Calculated properties

Calculations on Mg-doped polar orthorhombic Hf0.5Zr0.5O2 (Pca2₁) with Mg on 3.12% of cation sites and charge-compensating vacancies on 1.56% of O sites (film orientation (001), biaxial strain +2%, one Zr16Hf15MgO63 SQS, switching path: uniform, via Pbcm, oxygen through the cation planes) with r2SCAN+rVV10 yield an average anion displacement relative to the cations of 0.736 Å and an effective charge of an anion over its travel of -2.06 e.
With r2SCAN+rVV10, we obtain for polar orthorhombic (Pca21) ZrO2 ((111) film at -2% biaxial strain, uniform polarization reversal with the polar and spacer layers swapping roles) an average anion displacement relative to the cations of 0.607 Å and an effective charge of an anion over its travel of -1.98 e.
With r2SCAN+rVV10, we obtain for polar orthorhombic (Pca21) Hf0.5Zr0.5O2 with Ca on 3.12% of the cation sites and compensating vacancies on 1.56% of the O sites ((111) film at 0% biaxial strain, one quasi-random Zr16Hf15CaO63 cell, uniform polarization reversal through the tetragonal structure) an average anion displacement relative to the cations of 0.531 Å and an effective charge of an anion over its travel of -1.97 e.
With r2SCAN+rVV10, we obtain for Gd-doped polar orthorhombic Hf0.5Zr0.5O2 (Pca2₁) with Gd on 6.25% of cation sites and charge-compensating vacancies on 1.56% of O sites (film orientation (001), biaxial strain -2%, one Hf15Zr15Gd2O63 SQS, switching path: uniform, via Pbcm, oxygen through the cation planes) an average anion displacement relative to the cations of 0.693 Å and an effective charge of an anion over its travel of -1.97 e.